ωB97X-D3(BJ) run on intermediate of the gas-phase reaction Hf(N(CH3)2)3Cp + cyclo[NHSiH2NHSiH2] → Hf(NHSiH2NHSiH2N(CH3)2)(N(CH3)2)2Cp, singlet, with both the old and the new bonds, off the path; second reactant: a molecular model of a silazane ring of two Si; surface modeled: silicon nitride finished: d(Hf–N) for the bond broken by the reaction = 2.38 Å, MBO(Hf–N) for the bond broken during the reaction = 0.40, d(Si–N) for the bond broken by the reaction = 1.87 Å, MBO(Si–N) for the bond broken during the reaction = 0.73, Hf-N bond distance (bond that forms during the reaction) = 2.33 Å, Mayer bond order of the Hf–N bond formed in the reaction = 0.49
r2SCAN run on CSi in P6_3mc, no. 186, Cu on Si's site at the C core of the Frank partial of vacancy type, 4H polytype, b = 1/4[0001], u = ⟨11-20⟩, stacking-fault plane (0001), lowest-energy core model found, linear defect density 1 per 12.3 Å (remark: this method missed its lab check in Si; the clean core has a lower form, which was corrected for; the core shifts or is rebuilt, so it depends on the defects' spacing) finished: defect–dislocation binding energy for q = -1, positive for attraction = 2.88 eV, defect–dislocation binding energy for q = +1, positive for attraction = 4.09 eV, defect–dislocation binding energy for q = 0, positive for attraction = 2.89 eV
LC-ωPBE run on silicon dangling bond with back bonds to two oxygen atoms and one silicon atom near the interface of SiO2 with Si0.75Ge0.25(110) strained to match the silicon lattice, 1.4 Å into the amorphous SiO2 from interface 1, total charge 0, reaction: Si• + H2S → Si-SH + H (remark: one path at one site in one model; the bonds that change differ from those named; the released atom ends up bonded, not free; an end point may not be fully relaxed; more than one step, with one saddle converged; not checked against measurements) finished: reverse activation energy = 1.73 eV
PBEsol ΔSCF on r2SCAN geometries run on hexagonal La2O3, H–H complex (H_i–H_i), charge 0, atom: O with 4 La at 2.33 to 2.46 Å, 2.4 Å from the defect (remark: such values missed their lab check) finished: ΔE_B(O 1s) relative to the same site in the perfect lattice = -0.05 eV, O 1s XPS chemical shift vs. the mean of all oxygen sites in the defect-free crystal = 0.08 eV
HSE06 run on Sr-Ge co-doped wurtzite AlN with 25% Sr and 25% Ge on the cation sites, 0 GPa, Al24Sr12Ge12N48 quasirandom supercell, single configuration finished: static dielectric constant in the c-plane, strain-clamped = 10.66, c-axis static dielectric constant, strain-clamped = 12.97
HSE06 (relaxed in HSE06) run on interstitial O in amorphous In-Ga-O with an In/Ga atomic ratio of 3/1, at a site where it rests at charge 0 as a peroxide ion, with O bonded to In at 2.16 Å, In at 2.25 Å, In at 2.45 Å, and O bonded to Ga at 2.01 Å, In at 2.10 Å (remark: a learned potential made the glass; not checked against measurements, and a related check on crystals missed; one site in one model; a lower form of another sort isn't counted) finished: effective electron–electron correlation energy U = -1.68 eV
HSE06 ΔSCF on r2SCAN+rVV10 geometries run on bare MgO (100) substrate, F atom (bonded to C, and to Mg of the surface; F-C 1.44 Å, F-surface Mg 2.22 Å; one of 2 alike) of intact adsorbed hexafluorobutadiene, surface coverage 0.71 nm⁻² (remark: its lab check passed, but had no case like this; at best metastable, as a reacted form is lower) finished: F 1s binding energy (referenced to the vacuum level of the adsorbate-free surface, calibrated to one measured line) = 691.03 eV
r2SCAN run on pristine Cu(110) after an uptake of 2.8 N atoms nm⁻², recoil ejection of N from the surface, 0.72 nm² slab at 0 K, N launched along the outward normal from 0.02 Å below the top atom, 4 bonds to substrate Cu (remark: this method missed its lab check on differences between elements' cohesive energies) finished: energy to remove a neutral N atom to infinity without relaxation = 4.71 eV
RPBE//r2SCAN+rVV10 run on non-crystalline SiO2 carrying 4.1 Si-CH3 moieties per nm², etch step (*O)2Si(CH3)2 + HF(g) + NH3(g) → (*O)SiF(CH3)2 + *OH + NH3(g) (HF breaking the Si-O back bond, with NH3 as the proton's relay), cleavage of the 1.64 Å bond of the Si initially coordinated by O at 1.64 and 1.65 Å and C at 1.84 and 1.85 Å, cell area 1.45 nm² (remark: not checked against measurements; a better way to the gas may need less; may include the release of crowding strain; one patch of a glass that a learned potential made; one site of one small amorphous model) finished: E_des of the gaseous product = 0.16 eV
DD-PBE0 run on N2 interstitial in amorphous Ga-Zn oxide with a cation ratio of Ga:Zn = 1:2 (remark: a learned potential made the glass; not checked against measurements; a lower hop is often missed; one hop doesn't show how mobile it is) finished: standard deviation of the lowest single-hop N2 migration barrier over void-adjacent sites in charge state 0 = 0.46 eV
r2SCAN+rVV10 run on octafluorocyclobutane adsorbed on bare GaN(10-10), non-dissociative adsorption, θ = 1.01 nm⁻² finished: nearest nonbonded approach of adsorbate F to surface Ga = 2.94 Å, largest C-F bond length change upon adsorption = 0.015 Å
LAK ΔSCF on r2SCAN geometries run on sandwich of non-crystalline Al2O3 between TaN(001) slabs (oxygen content raised by 4.8 atoms per nm²), Ta atom (bonded to 1 C at 1.82 Å and 5 N at 2.14 to 2.67 Å; bonded to the added C; 0.3 Å outside the electrode's outer plane) at C on O's site (2.1 Å into the amorphous Al2O3 from the electrode's outer plane) in a stack (remark: atoms' shifts narrowly missed their lab check; one small model of the interface; the stack has a lower, rebuilt form) finished: Ta 4f BE shift vs. TaF5(g) (solid from E_F, gas from E_vac) = -12.36 eV, Ta 4f binding energy shift with respect to the average peak position within the electrode without the defect = -0.72 eV